DFT results

solid Mn(C11H25NPTe)2 (C11H25NPTe has SMILES CC(C)[N-]P(=[Te])(C(C)(C)C)C(C)(C)C), P21/c molecular crystal with 4 formula units in the primitive unit cell by rev-vdW-DF2 (remark: the crystal's bond lengths may be wrong, to judge by measurements) => mean Mn–Te bond distance 2.810 angstrom, mean Mn–N bond distance 2.038 angstrom, mean Mn–P bond distance 2.947 angstrom, closest approach of hydrogen atoms in different molecules 2.12 angstrom, shortest non-bonded Te...H distance between molecules 3.04 angstrom, shortest non-bonded C...H distance between molecules 2.83 angstrom